Relaxed structures from a DFT study of Nb on Si's site at the perfect 60° dislocation in Si (Fd-3m)

They can include metastable forms and reference structures, such as a clean host or a free molecule. Learned potentials proposed many of the starting structures, and made any amorphous part.

The defect in the dipole's cell (NbSi575, charge +1, net moment 1 μB), relaxed in r2SCAN:
576
Lattice="18.2425 -18.9558 -1.0481 21.6862 18.9558 0.6063 0 0 15.3992" pbc="T T T"
Si 23.995 -0.37 -0.244
Si 22.133 -3.536 -0.051
Si 17.633 -2.762 -0.071
Si 24.352 -2.719 -0.054
Si 19.813 -16.197 0.014
Si 22.101 -15.399 0.024
Si 20.061 -6.712 0.042
Si 22.277 -5.906 0.036
Si 15.482 -3.6 0
Si 15.453 -15.433 0.066
Si 15.622 -13.084 0.137
Si 22.27 -13.03 0.071
Si 24.546 -12.266 0.108
Si 17.831 -12.249 0.088
Si 17.889 -9.889 0.104
Si 24.596 -9.869 0.101
Si 20.103 -9.078 0.077
Si 13.501 -6.84 0.143
Si 26.84 -6.637 0.103
Si 15.643 -5.954 0.082
Si 11.302 -3.18 0.14
Si 13.534 -9.16 0.176
Si 26.853 -9.069 0.157
Si 29.111 -5.803 0.173
Si 29.189 -3.37 0.185
Si 11.336 -9.895 0.344
Si 10.897 -0.931 0.328
Si 31.625 -2.626 0.41
Si 9.132 -6.147 0.48
Si 38.788 -0.421 0.523
Si 32.228 -0.302 0.523
Si 6.918 -6.792 0.603
Si 9.149 -3.861 0.59
Si 34.508 0.39 0.554
Si 34.917 2.727 0.736
Si 4.996 -2.744 0.759
Si 30.781 3.829 0.935
Si 33.011 6.752 0.887
Si 5.435 -0.408 0.973
Si 7.711 0.311 1.04
Si 1.139 0.416 0.979
Si 30.795 6.118 1.014
Si 8.397 2.621 1.133
Si 28.601 9.856 1.135
Si 28.637 3.113 1.317
Si 10.841 3.289 1.337
Si 10.84 5.743 1.291
Si 26.451 6.791 1.299
Si 13.09 9.057 1.311
Si 26.405 9.116 1.288
Si 24.305 13.074 1.349
Si 17.677 5.91 1.426
Si 24.295 5.949 1.382
Si 13.094 6.631 1.354
Si 19.888 6.709 1.422
Si 19.837 9.074 1.398
Si 15.346 9.858 1.374
Si 22.047 9.883 1.372
Si 22.098 12.243 1.398
Si 15.397 12.253 1.379
Si 17.669 13.02 1.418
Si 24.462 15.425 1.425
Si 29.205 0.91 1.474
Si 15.625 2.723 1.486
Si 22.315 2.745 1.522
Si 17.834 3.544 1.502
Si 24.452 3.601 1.463
Si 17.837 15.389 1.474
Si 20.12 16.191 1.482
Si 13.983 -0.458 1.667
Si 20.597 -0.404 1.69
Si 16.124 0.387 1.651
Si 22.796 0.409 1.67
Si 27.239 -0.264 1.77
Si 18.741 -15.398 1.949
Si 18.77 -3.561 1.868
Si 25.565 -3.485 1.907
Si 14.381 -2.808 1.918
Si 20.959 -2.754 1.851
Si 16.501 -16.236 1.974
Si 18.921 -13.037 2.003
Si 21.162 -12.234 1.995
Si 21.221 -9.865 2.002
Si 16.8 -9.093 2.036
Si 23.461 -9.073 2.016
Si 16.747 -6.739 2.007
Si 23.43 -6.69 1.974
Si 18.933 -5.922 1.959
Si 25.668 -5.872 2.011
Si 12.368 -3.909 2.045
Si 27.819 -2.614 1.994
Si 14.58 -12.255 2.074
Si 14.616 -9.92 2.098
Si 27.975 -9.918 2.104
Si 30.244 -6.626 2.143
Si 12.439 -6.192 2.12
Si 10.237 -9.168 2.306
Si 32.535 -5.893 2.261
Si 32.683 -3.513 2.335
Si 10.233 -6.868 2.367
Si 35.014 -2.767 2.373
Si 31.31 0.709 2.446
Si 5.87 -5.965 2.55
Si 8.131 -2.951 2.548
Si 35.51 -0.434 2.472
Si 37.772 0.38 2.473
Si 5.944 -3.638 2.653
Si 33.981 3.63 2.694
Si 10.851 -0.898 2.774
Si 31.786 2.967 2.806
Si 34.063 5.954 2.787
Si 2.185 -0.391 2.906
Si 4.475 0.408 2.94
Si 8.572 -0.668 2.96
Si 4.947 2.746 2.998
Si 29.71 6.828 2.983
Si 29.696 9.129 3.04
Si 7.295 3.467 3.06
Si 7.417 5.859 3.091
Si 27.542 6.049 3.226
Si 9.707 6.6 3.192
Si 11.966 9.896 3.219
Si 25.314 9.928 3.208
Si 12.148 2.623 3.316
Si 27.642 3.726 3.331
Si 14.285 5.874 3.3
Si 21.009 5.916 3.349
Si 16.519 6.688 3.337
Si 23.19 6.737 3.305
Si 16.483 9.068 3.308
Si 23.136 9.09 3.289
Si 18.72 9.86 3.322
Si 18.776 12.228 3.34
Si 25.35 12.257 3.254
Si 21.014 13.036 3.331
Si 18.995 2.746 3.447
Si 25.558 2.799 3.391
Si 14.396 3.491 3.374
Si 21.178 3.555 3.426
Si 21.193 15.396 3.397
Si 23.435 16.228 3.375
Si 12.697 0.305 3.496
Si 17.246 -0.421 3.61
Si 19.418 0.401 3.591
Si 23.932 -0.393 3.655
Si 26.095 0.487 3.684
Si 15.495 -3.6 3.844
Si 22.124 -3.55 3.798
Si 17.645 -2.765 3.782
Si 24.345 -2.737 3.811
Si 19.809 -16.194 3.867
Si 15.468 -15.431 3.919
Si 22.094 -15.393 3.873
Si 22.266 -13.026 3.92
Si 17.839 -12.25 3.94
Si 20.104 -9.082 3.927
Si 20.057 -6.716 3.89
Si 15.647 -5.955 3.937
Si 22.272 -5.918 3.887
Si 11.225 -2.998 3.853
Si 15.629 -13.076 3.982
Si 24.542 -12.263 3.956
Si 17.891 -9.889 3.955
Si 24.593 -9.869 3.951
Si 26.851 -9.072 4.009
Si 13.518 -6.872 4.049
Si 26.848 -6.645 3.961
Si 29.1 -5.756 4.029
Si 29.118 -3.299 3.993
Si 13.546 -9.182 4.056
Si 11.339 -9.904 4.202
Si 31.542 -2.645 4.228
Si 9.141 -6.098 4.319
Si 32.15 -0.325 4.342
Si 6.926 -6.755 4.448
Si 9.142 -3.799 4.415
Si 38.805 -0.427 4.388
Si 34.456 0.403 4.386
Si 5.021 -2.747 4.625
Si 34.931 2.736 4.59
Si 33.014 6.744 4.746
Si 1.131 0.42 4.829
Si 30.807 3.792 4.795
Si 5.532 -0.42 4.864
Si 30.798 6.088 4.873
Si 7.878 0.29 4.977
Si 8.429 2.627 4.994
Si 28.6 9.893 4.985
Si 10.846 5.747 5.145
Si 26.419 6.865 5.111
Si 26.392 9.174 5.118
Si 10.856 3.296 5.196
Si 24.292 5.947 5.222
Si 13.098 6.632 5.206
Si 13.091 9.057 5.165
Si 19.836 9.074 5.247
Si 15.349 9.85 5.229
Si 22.044 9.891 5.216
Si 15.402 12.24 5.239
Si 22.098 12.25 5.247
Si 24.31 13.072 5.201
Si 15.61 2.722 5.33
Si 28.715 2.977 5.285
Si 17.823 3.538 5.349
Si 24.446 3.589 5.302
Si 17.671 5.907 5.274
Si 19.883 6.707 5.269
Si 17.673 13.011 5.273
Si 17.851 15.376 5.337
Si 24.476 15.425 5.284
Si 20.127 16.186 5.337
Si 22.299 2.752 5.363
Si 13.856 -0.502 5.488
Si 20.557 -0.413 5.539
Si 16.027 0.375 5.482
Si 22.719 0.411 5.526
Si 18.768 -3.57 5.721
Si 20.954 -2.76 5.702
Si 27.264 -0.323 5.669
Si 16.502 -16.233 5.833
Si 18.743 -15.402 5.807
Si 23.421 -6.703 5.828
Si 18.936 -5.929 5.811
Si 12.296 -3.739 5.808
Si 25.55 -3.506 5.778
Si 14.384 -2.811 5.755
Si 18.92 -13.041 5.86
Si 14.589 -12.277 5.931
Si 21.161 -12.24 5.85
Si 21.216 -9.871 5.855
Si 16.802 -9.096 5.888
Si 23.456 -9.083 5.869
Si 16.75 -6.741 5.859
Si 12.392 -6.064 5.937
Si 25.657 -5.889 5.865
Si 27.798 -2.64 5.86
Si 14.629 -9.95 5.959
Si 27.975 -9.917 5.955
Si 30.235 -6.614 5.985
Si 10.241 -9.145 6.149
Si 32.526 -5.883 6.103
Si 10.225 -6.843 6.208
Si 32.654 -3.496 6.158
Si 34.997 -2.763 6.212
Si 35.485 -0.429 6.306
Si 37.759 0.382 6.319
Si 31.377 0.653 6.304
Si 5.887 -5.956 6.41
Si 8.194 -2.95 6.423
Si 29.095 0.893 6.4
Si 5.99 -3.627 6.518
Si 33.994 3.623 6.555
Si 34.069 5.949 6.643
Si 2.161 -0.39 6.745
Si 31.807 2.942 6.666
Si 4.433 0.418 6.754
Si 4.942 2.75 6.841
Si 29.704 6.852 6.819
Si 8.774 -0.724 6.917
Si 7.293 3.481 6.901
Si 7.414 5.868 6.936
Si 29.7 9.151 6.88
Si 27.495 6.181 7.035
Si 9.706 6.605 7.041
Si 27.57 3.899 7.082
Si 23.182 6.751 7.139
Si 23.135 9.101 7.131
Si 11.964 9.905 7.068
Si 25.317 9.934 7.066
Si 25.362 12.265 7.109
Si 12.153 2.591 7.176
Si 25.555 2.802 7.224
Si 14.396 3.479 7.229
Si 14.284 5.864 7.152
Si 21.005 5.919 7.197
Si 16.519 6.681 7.191
Si 16.484 9.061 7.162
Si 18.72 9.855 7.175
Si 18.776 12.223 7.195
Si 21.012 13.031 7.185
Si 23.424 16.226 7.222
Si 18.986 2.746 7.292
Si 21.165 3.557 7.272
Si 21.187 15.391 7.254
Si 17.228 -0.42 7.435
Si 12.763 0.278 7.419
Si 19.404 0.4 7.438
Si 23.823 -0.399 7.493
Si 25.958 0.45 7.479
Si 17.631 -2.762 7.626
Si 19.809 -16.2 7.725
Si 22.098 -15.402 7.729
Si 20.05 -6.723 7.745
Si 22.263 -5.925 7.739
Si 15.48 -3.599 7.699
Si 22.11 -3.558 7.651
Si 24.319 -2.736 7.663
Si 15.462 -15.439 7.782
Si 15.624 -13.088 7.846
Si 22.267 -13.033 7.774
Si 17.831 -12.254 7.794
Si 24.543 -12.27 7.81
Si 17.885 -9.894 7.809
Si 24.593 -9.875 7.804
Si 20.098 -9.087 7.78
Si 13.502 -6.836 7.845
Si 26.846 -6.649 7.813
Si 15.645 -5.952 7.783
Si 11.304 -3.178 7.841
Si 13.538 -9.154 7.877
Si 26.85 -9.076 7.861
Si 29.099 -5.761 7.886
Si 29.099 -3.306 7.852
Si 11.338 -9.885 8.047
Si 10.9 -0.929 8.027
Si 31.539 -2.647 8.075
Si 9.133 -6.143 8.184
Si 32.207 -0.341 8.223
Si 6.918 -6.785 8.308
Si 9.15 -3.858 8.291
Si 38.779 -0.422 8.253
Si 34.483 0.387 8.257
Si 4.998 -2.744 8.46
Si 34.928 2.722 8.453
Si 30.782 3.841 8.616
Si 33.016 6.765 8.588
Si 5.437 -0.409 8.673
Si 7.712 0.311 8.739
Si 1.134 0.412 8.694
Si 30.801 6.125 8.708
Si 8.398 2.621 8.832
Si 28.598 9.864 8.844
Si 29.032 0.938 8.852
Si 28.611 3.189 8.999
Si 10.842 3.288 9.037
Si 10.841 5.742 8.99
Si 26.407 6.861 8.985
Si 13.091 9.053 9.009
Si 26.385 9.168 8.985
Si 24.412 3.63 9.101
Si 17.677 5.909 9.127
Si 24.27 5.972 9.06
Si 13.096 6.628 9.052
Si 19.888 6.709 9.121
Si 19.838 9.072 9.098
Si 15.347 9.857 9.077
Si 22.047 9.883 9.07
Si 22.099 12.242 9.098
Si 15.396 12.252 9.086
Si 17.669 13.019 9.123
Si 24.306 13.071 9.05
Si 24.465 15.422 9.126
Si 15.625 2.722 9.187
Si 22.286 2.753 9.208
Si 17.834 3.543 9.204
Si 17.833 15.388 9.188
Si 20.117 16.189 9.191
Si 13.985 -0.458 9.37
Si 20.549 -0.407 9.411
Si 27.172 -0.274 9.432
Si 16.126 0.386 9.356
Si 22.726 0.416 9.413
Si 18.756 -3.568 9.568
Si 25.547 -3.493 9.622
Si 14.382 -2.809 9.62
Si 20.94 -2.756 9.551
Si 16.489 -16.242 9.695
Si 18.733 -15.403 9.659
Si 18.916 -13.042 9.711
Si 21.158 -12.24 9.699
Si 21.216 -9.871 9.705
Si 16.788 -9.104 9.738
Si 23.455 -9.079 9.718
Si 16.738 -6.75 9.71
Si 23.422 -6.698 9.677
Si 18.924 -5.93 9.662
Si 25.657 -5.88 9.71
Si 12.369 -3.91 9.746
Si 27.781 -2.593 9.707
Si 14.556 -12.275 9.777
Si 14.602 -9.937 9.801
Si 27.976 -9.924 9.804
Si 30.239 -6.636 9.826
Si 12.438 -6.193 9.822
Si 10.235 -9.168 10.009
Si 32.521 -5.88 9.957
Si 32.632 -3.491 10.018
Si 31.118 0.675 10.039
Si 10.234 -6.867 10.071
Si 34.975 -2.762 10.07
Si 8.133 -2.95 10.25
Si 35.432 -0.425 10.208
Si 37.722 0.378 10.192
Si 5.87 -5.963 10.254
Si 5.946 -3.637 10.355
Si 33.922 3.594 10.392
Si 10.853 -0.897 10.473
Si 31.718 2.896 10.48
Si 34.034 5.923 10.486
Si 2.191 -0.395 10.611
Si 4.479 0.407 10.642
Si 8.575 -0.667 10.659
Si 4.95 2.744 10.699
Si 29.708 6.82 10.681
Si 29.7 9.123 10.744
Si 7.297 3.466 10.76
Si 7.418 5.857 10.791
Si 27.509 6.136 10.893
Si 9.708 6.596 10.892
Si 11.967 9.891 10.913
Si 25.31 9.935 10.924
Si 12.151 2.623 11.017
Si 25.496 2.867 11.02
Si 27.561 3.842 10.964
Si 14.287 5.873 10.999
Si 16.522 6.687 11.04
Si 23.186 6.739 11.005
Si 16.485 9.067 11.009
Si 23.135 9.091 10.99
Si 18.723 9.857 11.024
Si 18.778 12.226 11.042
Si 25.349 12.262 10.963
Si 21.017 13.031 11.034
Si 14.399 3.49 11.076
Si 21.178 3.559 11.131
Si 21.005 5.918 11.053
Si 21.195 15.391 11.101
Si 23.438 16.223 11.078
Si 12.698 0.305 11.197
Si 18.996 2.745 11.151
Si 17.236 -0.426 11.324
Si 19.405 0.399 11.316
Si 26.08 0.597 11.321
Si 23.945 -0.359 11.366
Si 15.488 -3.612 11.547
Si 22.11 -3.54 11.494
Si 17.638 -2.772 11.487
Si 24.319 -2.713 11.497
Si 19.812 -16.196 11.568
Si 15.419 -15.443 11.624
Si 22.096 -15.394 11.574
Si 22.267 -13.028 11.621
Si 17.822 -12.258 11.642
Si 20.098 -9.084 11.628
Si 20.055 -6.717 11.591
Si 15.633 -5.972 11.639
Si 22.27 -5.911 11.586
Si 11.226 -2.998 11.554
Si 15.607 -13.09 11.685
Si 24.541 -12.266 11.656
Si 17.883 -9.896 11.656
Si 24.592 -9.873 11.651
Si 26.848 -9.079 11.707
Si 13.502 -6.899 11.75
Si 26.844 -6.656 11.653
Si 29.094 -5.787 11.713
Si 29.096 -3.346 11.684
Si 13.515 -9.218 11.756
Si 11.305 -9.962 11.9
Si 31.485 -2.63 11.921
Si 9.141 -6.097 12.02
Si 6.927 -6.758 12.149
Si 9.142 -3.799 12.116
Si 38.796 -0.428 12.084
Si 31.878 -0.268 12.098
Si 34.285 0.406 12.099
Si 5.022 -2.746 12.326
Si 34.866 2.715 12.299
Si 32.947 6.669 12.442
Si 1.126 0.419 12.526
Si 30.658 3.61 12.478
Si 5.539 -0.421 12.563
Si 30.729 5.95 12.56
Si 7.883 0.29 12.677
Si 8.432 2.627 12.694
Si 28.602 9.889 12.686
Si 28.488 2.824 12.828
Si 10.847 5.747 12.845
Si 26.425 6.859 12.834
Si 26.395 9.17 12.833
Si 10.858 3.296 12.896
Si 24.291 5.956 12.926
Si 13.099 6.631 12.905
Si 13.093 9.055 12.859
Si 15.348 9.857 12.926
Si 22.048 9.883 12.924
Si 15.398 12.25 12.932
Si 24.312 13.067 12.911
Si 15.614 2.722 13.035
Si 24.453 3.605 12.995
Si 17.674 5.906 12.978
Si 19.886 6.706 12.976
Si 19.837 9.072 12.95
Si 22.101 12.243 12.95
Si 17.671 13.015 12.969
Si 17.837 15.381 13.027
Si 24.479 15.421 12.988
Si 20.118 16.186 13.033
Si 27.662 0.554 13.13
Si 22.311 2.761 13.069
Si 17.83 3.538 13.055
Si 13.851 -0.505 13.192
Si 16.02 0.374 13.19
Si 22.755 0.423 13.243
Si 20.584 -0.407 13.253
Si 18.768 -3.572 13.424
Si 25.553 -3.456 13.436
Si 20.953 -2.756 13.406
Si 16.491 -16.233 13.522
Si 18.737 -15.4 13.499
Si 21.162 -12.235 13.548
Si 23.434 -6.682 13.525
Si 18.93 -5.933 13.511
Si 25.673 -5.855 13.547
Si 12.294 -3.745 13.508
Si 14.382 -2.814 13.457
Si 27.804 -2.605 13.507
Si 18.919 -13.039 13.555
Si 14.54 -12.316 13.629
Si 21.221 -9.863 13.553
Si 16.783 -9.113 13.586
Si 23.463 -9.07 13.566
Si 16.744 -6.753 13.559
Si 12.388 -6.071 13.636
Si 14.606 -9.981 13.658
Si 27.976 -9.917 13.652
Si 30.245 -6.625 13.663
Si 10.236 -9.159 13.845
Si 32.528 -5.87 13.799
Si 32.645 -3.476 13.838
Si 10.223 -6.854 13.905
Si 34.989 -2.755 13.903
Si 35.44 -0.414 13.971
Si 37.733 0.385 14
Si 5.887 -5.957 14.109
Si 8.193 -2.95 14.123
Si 5.989 -3.628 14.218
Si 30.933 0.529 14.17
Si 33.852 3.534 14.255
Si 34.009 5.876 14.339
Si 2.167 -0.39 14.436
Si 4.438 0.418 14.45
Si 31.632 2.795 14.388
Si 4.947 2.75 14.539
Si 29.713 6.823 14.507
Si 8.772 -0.725 14.618
Si 7.296 3.481 14.6
Si 7.416 5.868 14.635
Si 29.702 9.128 14.573
Si 27.53 6.106 14.73
Si 9.707 6.604 14.741
Si 27.612 3.807 14.763
Si 23.141 9.091 14.841
Si 11.968 9.898 14.764
Si 25.326 9.918 14.783
Si 25.365 12.254 14.818
Si 12.152 2.591 14.876
Si 25.558 2.837 14.946
Si 14.395 3.48 14.93
Si 14.283 5.866 14.852
Si 21.014 5.917 14.904
Si 16.518 6.684 14.89
Si 23.196 6.739 14.857
Si 16.482 9.064 14.858
Si 18.719 9.856 14.874
Si 18.774 12.224 14.891
Si 21.012 13.029 14.883
Si 21.186 15.389 14.946
Si 23.422 16.227 14.919
Nb 28.78 -0.809 14.987
Si 19.002 2.747 14.999
Si 21.186 3.556 14.983
Si 17.234 -0.419 15.136
Si 12.758 0.277 15.12
Si 19.414 0.4 15.139
Si 26.16 0.534 15.116
